Relaxed structures from a DFT study of these cases:
- an N dangling bond (backed by three Ga) with added F near the interface of Si3N4 on the polar faces of GaN
- an N dangling bond (backed by three Ga) near the interface of Si3N4 on the polar faces of GaN

They can include metastable forms and reference structures, such as a clean host or a free molecule. Learned potentials proposed many of the starting structures, and made any amorphous part.

A periodic cell (Ga75H20N146Si50, charge -1), relaxed in r2SCAN:
291
Lattice="11.4786 0 0 -0.4415 11.4701 0 -0.2932 -0.2245 23.9293" pbc="T T T"
H 7.258 10.301 0.031
N 10.158 1.235 0.45
N 0.032 6.627 0.54
N 9.186 4.408 0.691
N 6.994 1.966 0.807
N 3.839 2.714 0.847
N 0.761 3.568 0.843
N 6.134 4.981 0.771
N 10.54 9.645 0.789
N 4.309 11.093 0.79
N 1.681 0.439 0.861
N 3.054 5.776 0.877
N 8.311 7.361 0.938
N 5.268 8.081 0.906
N 2.164 8.869 0.857
N 7.422 10.408 1.02
Ga 8.738 2.502 1.256
Ga 1.815 7.108 1.313
Ga 10.151 7.85 1.348
Ga 0.899 10.141 1.346
Ga 9.242 10.969 1.324
Ga 6.521 0.268 1.448
Ga 0.406 1.677 1.37
Ga 5.69 3.172 1.413
Ga 10.962 4.892 1.42
Ga 4.745 6.273 1.415
Ga 3.371 0.891 1.46
Ga 2.582 4.094 1.472
Ga 7.849 5.567 1.463
Ga 3.847 9.316 1.467
Ga 6.991 8.617 1.564
N 0.352 1.75 3.349
N 8.796 2.509 3.277
N 10.966 4.835 3.343
N 10.11 7.85 3.316
N 9.218 10.943 3.306
N 6.536 0.202 3.407
N 3.477 0.95 3.415
N 5.655 3.263 3.376
N 2.571 3.999 3.417
N 7.877 5.552 3.386
N 4.818 6.318 3.392
N 1.692 7.074 3.368
N 3.93 9.371 3.429
N 0.804 10.142 3.381
N 7.008 8.614 3.471
Ga 1.679 0.449 3.983
Ga 10.092 1.239 3.994
Ga 7.013 1.998 3.958
Ga 3.9 2.733 4.029
Ga 0.803 3.515 3.999
Ga 9.214 4.271 3.981
Ga 6.101 5.035 4.02
Ga 3.02 5.812 3.977
Ga -0.042 6.607 4.015
Ga 8.358 7.34 4.014
Ga 2.123 8.865 3.974
Ga 10.539 9.654 3.974
Ga 7.456 10.43 4.005
Ga 5.227 8.091 4.055
Ga 4.345 11.152 4.054
N 7.009 1.99 5.936
N 9.216 4.276 5.938
N 10.525 9.649 5.945
N 1.688 0.465 5.969
N 10.093 1.226 5.964
N 3.904 2.746 5.985
N 0.809 3.514 5.961
N 6.117 5.033 5.967
N 3.026 5.804 5.955
N -0.069 6.584 5.972
N 8.344 7.346 5.962
N 5.23 8.095 5.999
N 2.131 8.878 5.961
N 7.454 10.417 5.964
N 4.345 11.165 6.008
Ga 6.559 0.21 6.597
Ga 3.446 0.967 6.619
Ga 0.382 1.734 6.623
Ga 8.764 2.495 6.585
Ga 5.674 3.245 6.591
Ga 2.578 4.027 6.598
Ga 10.981 4.793 6.591
Ga 7.886 5.555 6.561
Ga 4.785 6.301 6.597
Ga 1.715 7.093 6.58
Ga 10.104 7.88 6.6
Ga 7.004 8.626 6.574
Ga 3.89 9.371 6.599
Ga 0.813 10.151 6.605
Ga 9.216 10.912 6.609
N 8.759 2.499 8.543
N 5.668 3.238 8.548
N 10.993 4.791 8.549
N 7.881 5.567 8.504
N 1.718 7.09 8.534
N 6.998 8.629 8.523
N 3.893 9.358 8.55
N 6.549 0.196 8.565
N 3.446 0.97 8.582
N 0.389 1.73 8.603
N 2.577 4.02 8.563
N 4.79 6.289 8.55
N 10.109 7.906 8.556
N 0.818 10.151 8.591
N 9.215 10.912 8.575
Ga 9.206 4.303 9.128
Ga -0.051 6.603 9.135
Ga 8.335 7.356 9.12
Ga 5.234 8.085 9.135
Ga 10.087 1.229 9.195
Ga 6.994 1.98 9.188
Ga 3.898 2.752 9.215
Ga 0.834 3.516 9.241
Ga 6.129 5.019 9.155
Ga 3.013 5.803 9.194
Ga 2.134 8.861 9.215
Ga 7.444 10.398 9.186
Ga 4.318 11.142 9.171
Ga 1.708 0.443 9.28
Ga 10.549 9.681 9.278
N 8.345 7.377 11.038
N 10.064 1.243 11.138
N 9.198 4.341 11.054
N 6.143 4.986 11.11
N 3.005 5.803 11.145
N -0.059 6.636 11.058
N 5.246 8.048 11.076
N 4.278 11.094 11.111
N 6.994 1.961 11.159
N 3.897 2.759 11.174
N 0.828 3.528 11.243
N 2.146 8.834 11.179
N 7.431 10.394 11.158
N 1.72 0.43 11.27
N 10.556 9.744 11.319
Ga 6.477 0.154 11.714
Ga 8.774 2.564 11.697
Ga 10.961 4.869 11.652
Ga 7.872 5.624 11.716
Ga 4.797 6.252 11.703
Ga 10.093 7.898 11.73
Ga 6.999 8.587 11.702
Ga 3.932 9.283 11.747
Ga 5.669 3.219 11.775
Ga 1.676 7.052 11.815
Ga 3.494 0.966 11.861
Ga 0.352 1.712 11.854
Ga 2.603 4.054 11.923
Ga 9.128 10.999 11.866
Ga 0.93 10.105 12.009
H 3.785 1.123 13.446
H 0.206 1.52 13.391
N 6.101 -0.016 13.545
N 8.945 2.947 13.551
N 10.793 5.198 13.586
N 8.081 5.773 13.634
N 5.011 6.098 13.601
N 9.996 7.817 13.629
N 6.983 8.278 13.593
N 1.401 7.124 13.739
N 4.058 8.676 13.743
N 2.949 4.271 13.799
N 9.024 -0.012 13.934
N 5.577 3.131 13.864
H -0.015 4.532 14.004
N 1.568 9.811 13.961
H 6.549 3.377 14.089
Si 9.15 4.569 14.081
H 4.263 9.614 14.123
Si 8.401 7.417 14.15
Si 5.495 7.606 14.195
Si -0.219 6.834 14.266
H 0.445 2.653 14.45
Si 4.555 4.644 14.355
Si 2.384 8.331 14.482
H 9.322 10.961 14.483
Si 5.587 1.317 14.569
Si 6.957 11.166 14.618
Si 8.832 1.707 14.709
N 0.549 3.393 15.149
N 7.25 1.366 15.272
Si 2.173 3.897 15.267
Si 0.893 10.591 15.254
N 1.517 0.798 15.505
N 9.201 4.321 15.748
N 10.668 10.636 15.679
N 3.365 2.727 15.845
N 4.652 0.446 15.903
N 10.094 1.828 15.907
N 5.693 7.641 15.906
N 8.469 7.852 15.858
N 6.588 10.165 15.926
N -0.39 6.781 16.014
N 4.706 4.822 16.086
Si 10.611 3.451 16.173
N 2.803 8.033 16.169
Si -0.106 0.796 16.284
Si 3.017 1.166 16.281
H 9.045 5.11 16.362
N 1.951 5.245 16.397
Si 7.038 8.58 16.445
Si 9.805 7.576 16.902
Si 4.374 7.916 16.902
N 1.289 10.02 16.895
Si 5.271 10.855 16.922
Si 4.536 3.33 16.979
H 6.424 2.052 17.06
Si 3.445 5.382 17.206
Si 0.497 5.743 17.154
Si -0.363 10.19 17.302
N 4.247 9.567 17.529
N 11.072 4.198 17.611
Si 2.508 9.156 17.607
N 5.697 2.352 17.714
H 6.815 6.036 17.835
N 2.592 1.343 17.928
N 10.302 8.908 17.941
N -0.146 0.309 18.004
N 9.399 6.424 18.091
N 4.064 6.686 18.1
N 6.858 0.113 18.169
N 3.495 3.987 18.195
N 7.086 8.759 18.155
H 2.061 0.597 18.35
N 0.604 6.736 18.584
H 8.734 2.128 18.67
Si 7.927 5.981 18.797
Si 2.674 2.718 18.944
Si 7.372 10.353 18.884
N 9.645 2.196 19.118
Si 10.06 3.877 19.053
Si 5.914 1.269 19.152
N 8.353 4.415 19.336
N 2.101 8.838 19.332
Si 10.364 0.677 19.427
Si 10.57 6.504 19.382
N 8.979 10.665 19.503
Si 10.107 9.288 19.648
Si 6.501 8.116 19.725
Si 4.277 6.266 19.83
N 4.983 -0.064 19.942
Si 1.602 7.254 19.943
N 1.297 3.018 19.965
N 3.815 2.284 20.126
N 10.928 4.964 20.074
N 5.425 4.888 20.166
N 7.494 6.847 20.248
N 2.566 5.845 20.264
N 9.885 7.765 20.314
N 4.893 7.914 20.27
N 6.641 9.746 20.319
N 6.404 2.467 20.367
Si 7.114 4.033 20.443
N 2.136 0.312 20.504
Si 1.123 4.643 20.618
N -0.029 9.879 20.596
Si 1.718 10.054 20.587
Si 3.774 0.716 20.806
Si 4.896 3.354 20.762
Si 4.781 9.739 20.803
N 10.987 0.929 21.14
Si 1.129 1.59 21.061
H -0.388 10.688 21.119
N 0.689 7.34 21.526
Si 8.691 7.361 21.477
H 0.183 8.224 21.52
N 3.15 9.897 21.644
Si 7.252 10.086 21.926
N 8.363 0.277 22.153
N 7.364 4.296 22.178
N 0.772 4.822 22.323
N 8.194 8.735 22.321
N 4.521 3.624 22.419
N 9.548 6.019 22.358
N 5.524 10.143 22.404
H 7.565 0.812 22.519
N 4.072 0.927 22.479
Si 9.802 1.254 22.514
N 1.675 2.296 22.54
N 10.12 3.029 22.523
H 5.492 6.109 22.564
Si -0.155 6.239 22.658
Si 8.971 4.393 22.845
Si 5.786 4.715 22.954
Si 4.036 10.808 22.974
Si 3.429 2.394 23.058
Si 0.382 3.348 23.053
H 10.183 9.4 23.698
H 5 7.908 23.816
H 7.961 7.29 23.857

A periodic cell (Ga75H20N146Si50, charge +2, net moment 1 μB), relaxed in r2SCAN:
291
Lattice="11.4786 0 0 -0.4415 11.4701 0 -0.2932 -0.2245 23.9293" pbc="T T T"
H 7.234 10.317 0.016
N 10.156 1.238 0.439
N 0.026 6.635 0.535
N 9.182 4.411 0.683
N 6.983 1.974 0.785
N 3.833 2.723 0.834
N 0.747 3.581 0.837
N 6.126 4.991 0.756
N 2.169 8.884 0.811
N 10.532 9.653 0.764
N 4.305 11.099 0.779
N 8.293 7.368 0.917
N 5.259 8.095 0.88
N 1.67 0.47 1.026
N 3.036 5.786 1.028
N 7.414 10.416 1.004
Ga 8.719 2.513 1.253
Ga 1.73 7.172 1.346
Ga 10.119 7.856 1.335
Ga 9.226 10.974 1.317
Ga 6.531 0.278 1.447
Ga 0.306 1.752 1.4
Ga 5.702 3.185 1.415
Ga 10.939 4.91 1.421
Ga 4.83 6.301 1.426
Ga 0.864 10.077 1.354
Ga 3.464 0.916 1.488
Ga 2.543 4.008 1.499
Ga 7.853 5.574 1.456
Ga 3.849 9.328 1.464
Ga 6.99 8.633 1.554
N 0.35 1.753 3.342
N 8.792 2.512 3.265
N 10.96 4.839 3.337
N 1.692 7.078 3.347
N 10.107 7.857 3.298
N 0.803 10.161 3.347
N 9.212 10.947 3.291
N 6.529 0.208 3.397
N 3.467 0.957 3.41
N 5.648 3.268 3.366
N 2.566 4.012 3.411
N 7.868 5.558 3.373
N 4.798 6.318 3.369
N 3.921 9.376 3.412
N 6.998 8.617 3.456
Ga 1.675 0.458 4.016
Ga 10.073 1.238 4.001
Ga 7.01 2 3.966
Ga 3.907 2.743 4.045
Ga 0.786 3.529 4.016
Ga 9.202 4.275 3.984
Ga 6.102 5.034 4.023
Ga 3.014 5.82 4.012
Ga -0.059 6.61 4.016
Ga 8.35 7.345 4.014
Ga 2.128 8.878 3.987
Ga 10.523 9.66 3.97
Ga 7.448 10.432 4.006
Ga 5.224 8.102 4.056
Ga 4.351 11.151 4.062
N 7.003 1.992 5.931
N 9.211 4.278 5.931
N 2.123 8.879 5.948
N 10.526 9.652 5.927
N 1.685 0.464 5.968
N 10.09 1.228 5.954
N 3.897 2.747 5.982
N 0.806 3.514 5.957
N 6.109 5.037 5.957
N 3.019 5.806 5.957
N -0.069 6.586 5.959
N 8.341 7.348 5.951
N 5.223 8.092 5.987
N 7.449 10.417 5.954
N 4.339 11.165 6.001
Ga 6.558 0.211 6.601
Ga 3.445 0.966 6.631
Ga 0.373 1.734 6.633
Ga 8.759 2.497 6.589
Ga 5.673 3.248 6.597
Ga 2.572 4.025 6.613
Ga 10.972 4.795 6.594
Ga 7.882 5.558 6.563
Ga 4.783 6.303 6.609
Ga 1.707 7.094 6.592
Ga 10.099 7.882 6.598
Ga 7.001 8.626 6.574
Ga 3.887 9.371 6.604
Ga 0.806 10.149 6.618
Ga 9.212 10.912 6.609
N 8.757 2.495 8.538
N 5.664 3.236 8.547
N 10.989 4.789 8.543
N 7.876 5.564 8.499
N 1.716 7.086 8.535
N 10.107 7.903 8.546
N 6.994 8.624 8.517
N 3.888 9.353 8.544
N 6.546 0.192 8.56
N 3.443 0.965 8.582
N 0.386 1.727 8.6
N 2.574 4.015 8.568
N 4.784 6.285 8.554
N 0.816 10.147 8.588
N 9.214 10.908 8.566
Ga 9.201 4.299 9.126
Ga -0.058 6.601 9.136
Ga 8.332 7.353 9.118
Ga 5.232 8.083 9.138
Ga 10.083 1.224 9.196
Ga 6.993 1.975 9.185
Ga 3.897 2.745 9.215
Ga 0.826 3.511 9.241
Ga 6.128 5.017 9.158
Ga 3.01 5.798 9.2
Ga 2.132 8.858 9.219
Ga 7.443 10.394 9.182
Ga 4.317 11.136 9.172
Ga 1.703 0.439 9.284
Ga 10.544 9.677 9.278
N 8.344 7.371 11.034
N 10.064 1.238 11.136
N 9.196 4.334 11.05
N 6.141 4.98 11.114
N -0.06 6.63 11.057
N 5.244 8.039 11.077
N 4.278 11.084 11.111
N 6.994 1.953 11.156
N 3.899 2.745 11.181
N 0.827 3.522 11.246
N 3.005 5.789 11.162
N 2.145 8.823 11.178
N 7.432 10.386 11.151
N 1.715 0.421 11.269
N 10.553 9.735 11.312
Ga 10.954 4.865 11.649
Ga 6.48 0.144 11.705
Ga 8.775 2.558 11.696
Ga 7.875 5.619 11.713
Ga 4.802 6.247 11.7
Ga 10.089 7.893 11.727
Ga 6.999 8.582 11.698
Ga 3.93 9.275 11.745
Ga 5.676 3.21 11.761
Ga 1.669 7.047 11.811
Ga 3.49 0.943 11.863
Ga 0.348 1.702 11.856
Ga 2.607 4.03 11.884
Ga 9.129 10.992 11.86
Ga 0.923 10.094 11.999
H 3.762 1.107 13.442
H 0.209 1.538 13.398
N 6.12 -0.024 13.54
N 8.936 2.942 13.551
N 10.779 5.192 13.583
N 8.067 5.768 13.636
N 4.995 6.093 13.611
N 9.997 7.809 13.627
N 6.981 8.273 13.591
N 1.416 7.081 13.747
N 4.056 8.667 13.744
N 2.994 4.236 13.841
N 9.042 -0.023 13.926
N 5.597 3.12 13.887
H -0.033 4.524 13.995
N 1.554 9.778 13.956
H 6.582 3.355 14.076
Si 9.138 4.563 14.084
Si 8.4 7.411 14.15
H 4.257 9.606 14.122
Si 5.494 7.614 14.198
Si -0.225 6.821 14.265
Si 4.633 4.636 14.391
H 0.455 2.673 14.452
Si 2.387 8.314 14.485
H 9.343 10.95 14.472
Si 5.64 1.305 14.566
Si 6.98 11.144 14.609
Si 8.849 1.695 14.702
N 0.543 3.413 15.155
Si 0.894 10.579 15.245
N 7.274 1.347 15.279
Si 2.136 3.943 15.322
N 1.53 0.794 15.487
N 10.673 10.637 15.675
N 9.193 4.323 15.754
N 4.664 0.48 15.888
N 10.105 1.831 15.904
N 3.328 2.776 15.865
N 5.696 7.634 15.907
N 8.471 7.846 15.857
N 6.591 10.157 15.923
N -0.386 6.78 16.014
N 4.743 4.824 16.11
Si 3.028 1.163 16.249
Si 10.6 3.458 16.183
N 2.809 8.027 16.175
Si -0.1 0.795 16.274
H 9.03 5.116 16.361
N 1.962 5.275 16.419
Si 7.042 8.572 16.445
Si 9.807 7.576 16.901
Si 4.383 7.928 16.904
N 1.293 10.023 16.889
Si 5.283 10.863 16.914
Si 4.573 3.344 17.002
H 6.444 2.051 17.063
Si 3.464 5.399 17.22
Si 0.49 5.757 17.165
Si -0.359 10.188 17.296
N 4.248 9.582 17.517
N 11.081 4.203 17.619
Si 2.512 9.162 17.6
N 5.714 2.348 17.719
H 6.822 6.031 17.839
N 2.604 1.357 17.903
N 10.308 8.907 17.939
N -0.13 0.311 18
N 9.409 6.425 18.096
N 4.082 6.696 18.11
N 6.868 0.113 18.166
N 3.502 3.983 18.19
N 7.089 8.754 18.155
H 1.984 0.639 18.258
H 8.755 2.133 18.64
N 0.607 6.74 18.593
Si 7.936 5.983 18.798
Si 2.678 2.712 18.946
Si 7.381 10.348 18.878
N 9.651 2.196 19.119
Si 10.069 3.878 19.061
Si 5.934 1.259 19.158
N 8.365 4.418 19.344
N 2.113 8.838 19.327
Si 10.365 0.674 19.411
Si 10.574 6.506 19.389
N 8.986 10.663 19.498
Si 10.115 9.287 19.642
Si 6.51 8.116 19.724
Si 4.289 6.279 19.837
N 4.997 -0.065 19.945
Si 1.612 7.259 19.938
N 1.312 3.018 19.983
N 3.817 2.284 20.127
N 10.943 4.965 20.089
N 5.428 4.891 20.169
N 2.576 5.846 20.265
N 7.5 6.847 20.253
N 9.895 7.767 20.321
N 4.902 7.919 20.279
N 6.65 9.747 20.318
N 6.405 2.468 20.372
Si 7.12 4.032 20.436
N 2.14 0.314 20.487
Si 1.142 4.652 20.616
N -0.02 9.876 20.594
Si 1.723 10.053 20.57
Si 3.778 0.71 20.793
Si 4.898 3.355 20.755
Si 4.792 9.736 20.797
Si 1.126 1.579 21.049
N 10.985 0.927 21.134
H -0.384 10.681 21.117
N 0.702 7.339 21.531
Si 8.696 7.367 21.474
H 0.195 8.225 21.523
N 3.154 9.904 21.638
Si 7.263 10.085 21.92
N 8.362 0.282 22.149
N 7.361 4.3 22.177
N 0.811 4.822 22.343
N 8.207 8.738 22.329
N 4.502 3.638 22.416
N 9.555 6.018 22.359
N 5.534 10.139 22.406
H 7.56 0.818 22.503
N 4.065 0.924 22.477
Si 9.796 1.258 22.483
N 10.12 3.035 22.519
N 1.648 2.243 22.573
H 5.479 6.118 22.558
Si -0.153 6.239 22.641
Si 8.968 4.401 22.837
Si 5.79 4.723 22.931
Si 3.432 2.391 23.038
Si 0.364 3.342 23.037
Si 4.048 10.806 22.955
H 10.154 9.395 23.673
H 7.942 7.305 23.836
H 5.002 7.93 23.79

A periodic cell (Ga75H20N146Si50, charge +3), relaxed in r2SCAN:
291
Lattice="11.4786 0 0 -0.4415 11.4701 0 -0.2932 -0.2245 23.9293" pbc="T T T"
H 7.229 10.302 0.022
N 10.153 1.234 0.442
N 0.024 6.628 0.539
N 9.178 4.404 0.686
N 6.984 1.967 0.81
N 3.835 2.714 0.841
N 0.751 3.569 0.841
N 6.123 4.984 0.76
N 10.53 9.646 0.775
N 4.295 11.092 0.785
N 1.67 0.459 0.927
N 3.042 5.77 0.936
N 8.297 7.359 0.925
N 5.256 8.084 0.891
N 2.148 8.864 0.939
N 7.409 10.406 1.008
Ga 8.734 2.504 1.261
Ga 1.767 7.084 1.345
Ga 10.126 7.851 1.346
Ga 9.223 10.971 1.32
Ga 0.357 1.709 1.389
Ga 5.687 3.182 1.42
Ga 10.942 4.886 1.426
Ga 4.771 6.277 1.42
Ga 0.85 10.145 1.356
Ga 6.522 0.265 1.457
Ga 3.401 0.905 1.479
Ga 2.563 4.053 1.486
Ga 7.844 5.567 1.462
Ga 3.877 9.327 1.486
Ga 6.989 8.618 1.561
N 0.35 1.752 3.347
N 8.793 2.509 3.266
N 10.963 4.837 3.34
N 10.11 7.855 3.304
N 9.216 10.945 3.293
N 6.533 0.206 3.402
N 3.472 0.955 3.415
N 5.655 3.264 3.37
N 2.568 4.006 3.415
N 7.873 5.554 3.377
N 4.809 6.318 3.38
N 1.699 7.081 3.363
N 3.925 9.374 3.427
N 0.815 10.154 3.366
N 7.004 8.615 3.461
Ga 1.68 0.47 4.007
Ga 10.081 1.238 3.999
Ga 7.013 1.999 3.969
Ga 3.907 2.741 4.039
Ga 0.794 3.522 4.011
Ga 9.206 4.272 3.985
Ga 6.106 5.034 4.023
Ga 3.029 5.807 4
Ga -0.06 6.606 4.015
Ga 8.352 7.341 4.015
Ga 2.133 8.872 3.998
Ga 10.521 9.655 3.969
Ga 7.453 10.43 4.008
Ga 5.234 8.091 4.06
Ga 4.35 11.16 4.064
N 7.008 1.993 5.934
N 9.216 4.279 5.932
N 10.533 9.654 5.928
N 1.689 0.465 5.969
N 10.094 1.23 5.956
N 3.902 2.749 5.983
N 0.811 3.515 5.959
N 6.115 5.038 5.961
N 3.023 5.808 5.954
N -0.063 6.587 5.959
N 8.347 7.349 5.953
N 5.228 8.096 5.992
N 2.127 8.881 5.958
N 7.455 10.419 5.956
N 4.343 11.167 6.005
Ga 6.565 0.213 6.6
Ga 3.449 0.971 6.628
Ga 0.377 1.737 6.631
Ga 8.764 2.498 6.589
Ga 5.677 3.249 6.596
Ga 2.576 4.027 6.608
Ga 10.978 4.794 6.592
Ga 7.888 5.559 6.562
Ga 4.787 6.304 6.604
Ga 1.712 7.092 6.592
Ga 10.105 7.883 6.595
Ga 7.008 8.628 6.573
Ga 3.895 9.374 6.605
Ga 0.81 10.156 6.62
Ga 9.217 10.917 6.606
N 8.763 2.5 8.54
N 5.669 3.241 8.547
N 10.995 4.794 8.544
N 7.883 5.569 8.499
N 1.721 7.092 8.535
N 10.113 7.909 8.546
N 6.999 8.629 8.516
N 3.894 9.36 8.548
N 6.551 0.197 8.561
N 3.449 0.973 8.584
N 0.393 1.732 8.602
N 2.58 4.022 8.566
N 4.79 6.292 8.551
N 0.822 10.155 8.594
N 9.221 10.914 8.566
Ga 9.207 4.303 9.124
Ga -0.052 6.605 9.133
Ga 8.337 7.358 9.114
Ga 5.239 8.087 9.134
Ga 10.089 1.231 9.194
Ga 6.998 1.981 9.183
Ga 3.902 2.756 9.214
Ga 0.833 3.518 9.24
Ga 6.133 5.022 9.151
Ga 3.016 5.805 9.195
Ga 2.136 8.863 9.216
Ga 7.45 10.398 9.176
Ga 4.323 11.144 9.167
Ga 1.71 0.449 9.285
Ga 10.548 9.683 9.274
N 8.35 7.38 11.034
N 10.072 1.246 11.137
N 9.201 4.341 11.051
N 6.148 4.989 11.108
N -0.056 6.637 11.057
N 5.251 8.048 11.076
N 7.44 10.392 11.146
N 4.282 11.094 11.11
N 6.998 1.959 11.156
N 3.903 2.761 11.183
N 0.833 3.531 11.246
N 3.012 5.802 11.154
N 2.149 8.832 11.179
N 1.73 0.436 11.284
N 10.56 9.744 11.314
Ga 10.961 4.87 11.644
Ga 6.49 0.149 11.691
Ga 8.779 2.565 11.691
Ga 7.879 5.626 11.7
Ga 4.808 6.254 11.692
Ga 10.095 7.901 11.72
Ga 7.005 8.591 11.694
Ga 3.936 9.281 11.736
Ga 3.508 0.964 11.849
Ga 5.683 3.222 11.761
Ga 1.677 7.053 11.802
Ga 0.353 1.716 11.858
Ga 2.607 4.05 11.901
Ga 9.134 11.001 11.854
Ga 0.928 10.105 11.991
H 0.206 1.539 13.4
N 6.115 -0.04 13.526
H 3.881 1.15 13.457
N 8.934 2.95 13.55
N 10.785 5.198 13.583
N 8.077 5.782 13.629
N 5.018 6.094 13.604
N 9.997 7.809 13.626
N 6.982 8.287 13.595
N 1.412 7.103 13.743
N 4.058 8.669 13.744
N 2.974 4.271 13.823
N 9.028 -0.015 13.927
N 5.588 3.13 13.871
H -0.027 4.527 13.994
N 1.556 9.788 13.959
H 6.566 3.358 14.088
Si 9.143 4.568 14.079
Si 8.398 7.424 14.15
H 4.262 9.61 14.119
Si 5.497 7.616 14.194
Si -0.222 6.823 14.265
Si 4.603 4.635 14.368
Si 5.572 1.298 14.518
H 0.444 2.668 14.451
Si 2.39 8.325 14.474
H 9.329 10.958 14.47
Si 6.966 11.15 14.604
Si 8.827 1.701 14.696
N 7.237 1.35 15.249
N 0.541 3.404 15.159
Si 0.882 10.578 15.247
Si 2.148 3.929 15.291
N 1.514 0.79 15.493
N 10.66 10.633 15.678
N 9.193 4.332 15.751
N 4.645 0.459 15.884
N 10.083 1.831 15.907
N 3.33 2.756 15.863
N 5.696 7.634 15.908
N 8.471 7.853 15.86
N 6.582 10.161 15.922
N -0.385 6.782 16.018
N 4.728 4.82 16.098
Si 10.595 3.454 16.177
N 2.811 8.03 16.172
Si -0.119 0.796 16.271
Si 3.012 1.16 16.256
H 9.03 5.125 16.355
N 1.959 5.265 16.413
Si 7.04 8.577 16.443
Si 9.806 7.578 16.901
Si 4.383 7.915 16.906
N 1.282 10.015 16.891
Si 5.273 10.867 16.903
Si 4.553 3.335 16.982
H 6.424 2.039 17.057
Si 3.46 5.39 17.212
Si 0.489 5.746 17.157
Si -0.369 10.191 17.297
N 4.236 9.577 17.51
N 11.072 4.201 17.619
Si 2.501 9.159 17.604
N 5.685 2.325 17.707
H 6.817 6.034 17.844
N 2.584 1.342 17.91
N 10.304 8.906 17.946
N -0.14 0.311 18.002
N 9.408 6.434 18.105
N 4.072 6.691 18.109
N 6.844 0.107 18.168
N 3.501 3.984 18.194
N 7.084 8.759 18.154
H 1.95 0.638 18.265
N 0.608 6.734 18.593
H 8.743 2.13 18.657
Si 7.936 5.977 18.797
Si 2.679 2.706 18.939
Si 7.37 10.354 18.881
N 9.644 2.196 19.124
Si 10.064 3.871 19.058
Si 5.9 1.258 19.157
N 8.368 4.419 19.348
N 2.108 8.836 19.332
Si 10.364 0.678 19.421
Si 10.579 6.502 19.387
N 8.978 10.667 19.499
Si 10.106 9.3 19.639
Si 6.511 8.125 19.719
Si 4.29 6.269 19.833
Si 1.615 7.255 19.933
N 4.984 -0.091 19.95
N 1.325 3.014 19.986
N 3.848 2.264 20.089
N 10.953 4.963 20.08
N 5.436 4.888 20.159
N 2.576 5.849 20.275
N 7.519 6.864 20.251
N 9.892 7.768 20.328
N 4.906 7.911 20.274
N 6.648 9.748 20.323
N 6.41 2.462 20.359
Si 7.128 4.021 20.443
N 2.139 0.308 20.494
Si 1.153 4.642 20.627
N -0.031 9.871 20.604
Si 1.719 10.051 20.583
Si 3.776 0.709 20.796
Si 4.9 3.352 20.752
Si 4.788 9.725 20.811
N 10.986 0.92 21.138
Si 1.125 1.575 21.061
H -0.397 10.671 21.139
N 0.663 7.337 21.518
Si 8.692 7.363 21.501
H 0.187 8.239 21.533
N 3.142 9.881 21.659
Si 7.258 10.093 21.927
N 8.357 0.284 22.146
N 7.358 4.294 22.176
N 0.788 4.817 22.333
N 8.205 8.743 22.33
N 4.505 3.626 22.406
N 9.55 6.01 22.357
N 5.527 10.137 22.408
H 7.554 0.826 22.486
N 4.071 0.924 22.472
Si 9.797 1.253 22.506
N 10.12 3.029 22.514
N 1.662 2.266 22.557
H 5.478 6.111 22.551
Si -0.164 6.225 22.662
Si 8.963 4.385 22.846
Si 5.779 4.719 22.943
Si 0.369 3.339 23.05
Si 4.043 10.808 22.97
Si 3.43 2.389 23.052
H 10.164 9.4 23.684
H 7.941 7.29 23.845
H 4.995 7.916 23.801
